DFT results

## Mo (110), bare, reaction Mo(CO)6 → Mo(CO)5* + CO* at a full inhibitor layer of bis(dimethylamino)dimethylsilane (bound by SiMe2(NMe2)2 → SiC6H17N2* + ½ H2; 2.0 per nm²), surface cell area 1.54 nm², p = 10 Pa
transition-state theory on optB88-vdW//r2SCAN+rVV10 results
remark: not checked against measurements; from a constrained structure, not a true saddle; the inhibitors move aside, over an unknown barrier; the top may be a constrained point on the way into the layer; with estimated vibrations
log10 of the forward rate constant from the adsorbed state (s⁻¹) at 250 °C: 2.5
log10 of the backward rate constant (s⁻¹) at 250 °C: -15.0
lg of the reactive collision probability at the surface at 250 °C: -8.7

## β-Si<sub>3</sub>N<sub>4</sub>(0001) surface terminated with 6.0 Si-H and 6.0 NH groups per nm², reaction N-H* + Ru(EtCp)2 → N-Ru(EtCp)* + EtCpH (Ru(EtCp)2 = bis(ethylcyclopentadienyl)ruthenium), surface cell area 1.50 nm², p = 10 Pa
transition-state theory on ωB97M-V//r2SCAN+rVV10 results
remark: r2SCAN+rVV10 missed its lab check on sticking probabilities; with estimated vibrations
log10 of the forward rate constant from the adsorbed state (s⁻¹) at 250 °C: -20.7

## AlN(0001), with NH2 on three in four of the top Al atoms and NH3 on the rest, carrying the product of N-H* + Ru(EtCp)(NC4H4) → N-Ru(EtCp)* + pyrrole, reaction Ru(EtCp)* + H2 → RuH* + EtCpH, surface cell area 1.00 nm², p = 10 Pa
transition-state theory on rev-vdW-DF2//r2SCAN+rVV10 results
remark: not checked against measurements; a higher saddle may lie on the way; the polar slab has an unscreened field; the precursor's own reaction is doubtful; with estimated vibrations
log10 of the forward rate constant from the adsorbed state (s⁻¹) at 250 °C: -1.2

## bare Cu(111), reaction Ru(tmm)(CO)3 → Ru(tmm)(CO)2* + CO* (Ru(tmm)(CO)3 = tricarbonyl(trimethylenemethane)ruthenium) at a full inhibitor layer of iodoethane (bound by EtI → C2H5* + I*; 2.7 per nm²), 1.48 nm² cell, gas at 10 Pa
transition-state theory on optB88-vdW//r2SCAN+rVV10 results
remark: not checked against measurements; from a constrained structure, not a true saddle; with estimated vibrations
log10 of the forward rate constant from the adsorbed state (s⁻¹) at 250 °C: -0.5
log10 of the backward rate constant (s⁻¹) at 250 °C: 4.7
lg(r<sub>f</sub> / s⁻¹) per site, reverse reaction excluded, T = 250 °C: -9.8

## a-HfO<sub>2</sub> with an OH site density of 6.7 sites/nm², reaction O-[C3H9Si]* + LaCp3 → O-La(C5H5)2* + [C3H9Si]C5H5 (LaCp3 = tris(cyclopentadienyl)lanthanum) at a full inhibitor layer of (dimethylamino)trimethylsilane (bound by SiMe3(NMe2) + H* → SiC3H9* + C2H7N; 2.5 per nm²), surface cell area 1.19 nm², p = 10 Pa
transition-state theory on optB88-vdW//r2SCAN+rVV10 results
remark: not checked against measurements; one patch of a glass that a learned potential made; with estimated vibrations
log10 of the forward rate constant from the adsorbed state (s⁻¹) at 250 °C: -17.0

## amorphous MoO3 with 4.1 OH per nm² (a model of molybdenum's native oxide), reaction MoCl5 → MoCl4* + Cl* at a full inhibitor layer of (dimethylamino)trimethylsilane (bound by SiMe3(NMe2) + H* → SiC3H9* + C2H7N; 2.7 per nm²), 1.46 nm² cell, gas at 10 Pa
transition-state theory on HSE06-D3(BJ)//r2SCAN+rVV10 results
remark: not checked against measurements; from a constrained structure, not a true saddle; its electronic state is in doubt; may be too low, as electrons probably enter the slab's coarsely sampled conduction band; one patch of a glass that a learned potential made; with estimated vibrations
log10 of the forward rate constant from the adsorbed state (s⁻¹) at 400 °C: 8.5

## Ru (0001), bare, reaction RuO4 → RuO4* (between the inhibitors) at a full inhibitor layer of 1-hexyne (bound by BuCCH → C6H9* + ½ H2; 6.3 per nm²), less one molecule per cell,, surface cell area 1.57 nm², p = 10 Pa
transition-state theory on optB88-vdW//r2SCAN+rVV10 results
remark: not checked against measurements; from a constrained structure, not a true saddle; the adsorbed precursor is ionized, so this holds only at about one per cell; the top may be a constrained point on the way into the layer; with estimated vibrations
log10 of the forward rate constant from the adsorbed state (s⁻¹) at 250 °C: 9.2

## a-Al<sub>2</sub>O<sub>3</sub> with an OH site density of 7.2 sites/nm², reaction O-H* + SiCl4 → O-SiCl3* + HCl, surface cell area 1.11 nm², p = 10 Pa
transition-state theory on rev-vdW-DF2//r2SCAN+rVV10 results
remark: this method missed its lab check on sticking probabilities; a lower path may exist; an adduct forms first, over the path's highest saddle; includes a surface proton's move; one patch of a glass that a learned potential made; other bonds change too; the slab has a lower form
log10 of the forward rate constant from the adsorbed state (s⁻¹) at 250 °C: 11.2

## bare TiN(100) slab, reaction Ru(cymene)(chd) → Ru(cymene)* + chd* (Ru(cymene)(chd) = (1,3-cyclohexadiene)(p-cymene)ruthenium) at a full inhibitor layer of acetic acid (bound by AcOH → C2H3O2* + ½ H2; 5.6 per nm²), less one molecule per cell,, surface cell area 1.78 nm², p = 10 Pa
transition-state theory on optB88-vdW//r2SCAN+rVV10 results
remark: not checked against measurements; from a constrained structure, not a true saddle; with estimated vibrations
log10 of the forward rate constant from the adsorbed state (s⁻¹) at 250 °C: -37.6

## methylated amorphous SiO2 (a model of SiOCH), with 2.8 Si-CH3 and 1.4 OH per nm², reaction O-[C3H9Si]* + Ir(MeCp)(chd) → O-Ir(chd)* + [C3H9Si]MeCp (Ir(MeCp)(chd) = (1,3-cyclohexadiene)(methylcyclopentadienyl)iridium) at a full inhibitor layer of (dimethylamino)trimethylsilane (bound by SiMe3(NMe2) + H* → SiC3H9* + C2H7N; 0.7 per nm²), 1.45 nm² cell, gas at 10 Pa
transition-state theory on optB88-vdW//r2SCAN+rVV10 results
remark: not checked against measurements; a higher saddle may lie on the way; one patch of a glass that a learned potential made; the slab may have a lower form; with estimated vibrations
log10 of the forward rate constant from the adsorbed state (s⁻¹) at 250 °C: -18.0

## W (110), bare, reaction MoCl5 → MoCl5* (between the inhibitors) at a full inhibitor layer of pinacolborane (bound by HBpin → BC6H12O2* + ½ H2; 2.7 per nm²), surface cell area 1.48 nm², p = 10 Pa
transition-state theory on optB88-vdW//r2SCAN+rVV10 results
remark: not checked against measurements; each molecule is taken to wait as the bound ion; from a constrained structure, not a true saddle; the adsorbed precursor is ionized, so this holds only at about one per cell; the inhibitors move aside, over an unknown barrier; the top may be a constrained point on the way into the layer; with estimated vibrations
log10 of the forward rate constant from the adsorbed state (s⁻¹) at 400 °C: 2.0

## hydroxylated hexagonal La2O3(0001), with 10.0 OH per nm², reaction [C6H6N]* + Ru(EtCp)2 → EtCp* + [C6H6N]Ru(EtCp) (Ru(EtCp)2 = bis(ethylcyclopentadienyl)ruthenium) at a full inhibitor layer of aniline (bound by aniline + OH* → C6H6N* + H2O; 3.3 per nm²), less one molecule per cell,, 1.20 nm² cell, gas at 10 Pa
transition-state theory on HSE06-D3(BJ)//r2SCAN+rVV10 results
remark: not checked against measurements; from a constrained structure, not a true saddle; the constraint may raise the top; the slab has a lower form; the surface has many forms, and lower ones may exist; the true top may be higher; with estimated vibrations
log10 of the forward rate constant from the adsorbed state (s⁻¹) at 250 °C: -29.5